Computed values

[r2SCAN+rVV10 with HSE06 band edges] Fm-3m BaO(100) on I41/amd TiO2(112): valence offset (film less substrate) = 2.97 eV, conduction offset (film less substrate) = 2.61 eV
[r2SCAN+rVV10] Au(001) on a MnP-type IrSi(011) substrate: work of separation = 2.50 J/m², work of adhesion (at most twice the metal's surface energy) = 2.50 J/m², contact angle = 37 degrees, spacing = 1.86 Å
[r2SCAN with HSE06 band edges] 6H-SiC(000-1) covered by Zr6FeAl2 (remark: this method failed its lab check): electron barrier = 1.94 eV, hole barrier = 0.97 eV
[r2SCAN+rVV10] Pnma MoO3(100) on Cmcm Al2TiO5(010): work of separation = 0.25 J/m², shortest distance across = 2.65 Å, interface dipole = 0.01 eV
[DFT-r2SCAN] Sc-doped hcp-Co at 850 K: free energy of segregation to grain boundaries = -0.581 eV, segregation energy at the deepest site = -0.637 eV, volume added per dissolved atom = 8.650 Å³
[r2SCAN+rVV10 with HSE06 band edges] Si2N2O(110) with a RhF3(01-12) overlayer: valence offset (film less substrate) = -0.38 eV, conduction offset (film less substrate) = -3.82 eV
[DFT-r2SCAN] ZnTe(001) covered by NiSb2: interface energy = 0.92 J/m²
[r2SCAN+rVV10] trigonal La2O3(0001) deposited on rhombohedral InSe(0001): work of separation = 0.42 J/m², shortest distance across = 3.37 Å, interface dipole = 0.08 eV
[DFT-r2SCAN] InAlAs2(001) covered by Ti2AlC: interface energy = 0.07 J/m²
[r2SCAN+rVV10] Ge(110) with a ZnSe(110) overlayer (remark: this method missed its lab check): conduction offset (film less substrate) = 0.05 eV [experiment: the interface of Ge with ZnSe: conduction band offset = 0.51 eV (in size, average value, amorphous and crystalline Ge, photoemission)]
[r2SCAN+rVV10 with dielectric-dependent hybrid r2SCAN band edges] F-43m AlP(110) on I-42d CuGaS2(110), fit 4 (remark: this method missed its lab check): valence offset (film less substrate) = -0.22 eV, conduction offset (film less substrate) = 0.04 eV
[r2SCAN+rVV10] Hf2S(0001) deposited on ZrIr3(111): work of separation = 5.61 J/m², shortest distance across = 2.68 Å, contact potential = -0.12 eV
[r2SCAN+rVV10] MgF2(110) deposited on rhombohedral GeTe(11-20): work of separation = 0.24 J/m², shortest distance across = 2.68 Å, interface dipole = 0.14 eV
[DFT-r2SCAN] ZnSe(001) covered by LaS: interface energy = -0.54 J/m²
[DFT-r2SCAN] amorphous Zn0.6Ti0.4O1.4 on GaN (remark: a learned potential made the glass): insulator density = 4.396 g/cm³, insulator's optical permittivity = 4.206
[r2SCAN+rVV10] GdVO4(100) deposited on InSb(110): work of separation = 0.62 J/m², shortest distance across = 2.28 Å, interface dipole = -0.07 eV
[r2SCAN+rVV10] C2/m Al2O3(100) on P4/mmm TiAl(001) (remark: carriers leaked into the film; an idealized interface; this method failed its lab check): inverse interface capacitance with frozen ions = -0.7 m²/F, added equivalent oxide thickness with frozen ions = -0.2 Å
[r2SCAN+rVV10 with HSE06 band edges] RbSmS2(10-14) with a SiO2(100) [I-42d] overlayer (remark: 4f levels left out): valence offset (film less substrate) = -2.65 eV, conduction offset (film less substrate) = 2.09 eV
[r2SCAN+rVV10 with HSE06 band edges] VH2(111)/HfS2(0001) interface (remark: this method failed a lab check: a barrier's change between two metals on one substrate): electron barrier = 0.22 eV, hole barrier = 1.62 eV
[DFT-r2SCAN] a-HfO2/crystalline HfScN2 interface, with 4.5 interfacial O atoms per nm² (remark: a learned potential made the glass): work function of the parted electrode = 5.197 eV
[r2SCAN+rVV10 with HSE06 band edges] AlInAs2(100) [zincblende (110)] with an InBr(010) overlayer: valence offset (film less substrate) = 0.24 eV, conduction offset (film less substrate) = 0.15 eV
[r2SCAN+rVV10] R-3c LaCuO3(01-12) on I-42d SiO2(001): shortest distance across = 1.60 Å, interface dipole = -4.36 eV
[HSE06+SOC] AlAs1−xPx (x = 0.4375)/In0.375Al0.625As0.5P0.5 interface, strained to AlAs0.5625P0.4375 (001): electron barrier from the first layer into the second = 0.147 eV, hole barrier from the first layer into the second = -0.304 eV, calculated first layer's gap = 2.038 eV, calculated second layer's gap = 1.881 eV
[DFT-r2SCAN] Te substituting for Si at the NiSi2(110)/Si(110) interface, 1.59·10¹⁴ at./cm² (remark: an idealized interface; this method failed its lab check): energy relative to the main interface site (in place of Si, in the interior of Si) = 1.14 eV, energy relative to the main interface site (in place of Si, in the fifth atomic layer of Si) = 1.04 eV, energy relative to the main interface site (in place of Si, in the third atomic layer of Si) = 0.84 eV, energy relative to the main interface site (in place of Si, in the second atomic layer of Si) = 0.15 eV, energy relative to the main interface site (in place of Si, in the first atomic layer of Si) = 0.00 eV, energy relative to the main interface site (in place of Si, in the first atomic layer of NiSi2) = 0.15 eV
[r2SCAN+rVV10 with HSE06 band edges] Fd-3m Ge(100) on Ibam SiS2(010): valence offset (film less substrate) = 2.75 eV, conduction offset (film less substrate) = -0.46 eV
[DFT-r2SCAN] a-AlLaO3/Ga2AsSb gate stack (remark: a learned potential made the glass; this method failed its lab check): insulator density = 4.780 g/cm³, insulator's optical permittivity = 3.421
[r2SCAN with HSE06 band edges] 6H-SiC(0001) covered by Ta3Sn (remark: this method failed its lab check): electron barrier = 0.70 eV, hole barrier = 2.21 eV
[r2SCAN+rVV10 with HSE06 band edges] PtSn2(110)/Cu2CdGeTe4(001) interface (remark: this method failed a lab check: a barrier's change between two metals on one substrate): electron barrier = 0.22 eV, hole barrier = 0.31 eV
[r2SCAN+rVV10 with HSE06 band edges] Pm-3m Sc3InN(111) on P-3m1 ZrS2(0001) (remark: this method failed a lab check: a barrier's change between two metals on one substrate): electron barrier = 0.25 eV, hole barrier = 1.42 eV
[r2SCAN+rVV10] LaCuOSe(100) deposited on Cu2CdSiTe4(110): work of separation = 0.72 J/m², shortest distance across = 2.31 Å, interface dipole = -1.28 eV
[r2SCAN+rVV10] Ti2AlC(0001) deposited on NaNO3(11-20): shortest distance across = 1.96 Å, interface dipole = 0.37 eV
[r2SCAN+rVV10] CuAlTe2(110) with a CuGaTe2(110) overlayer, coincidence cell 3 (remark: this method missed its lab check): valence offset (film less substrate) = 0.23 eV, conduction offset (film less substrate) = -0.72 eV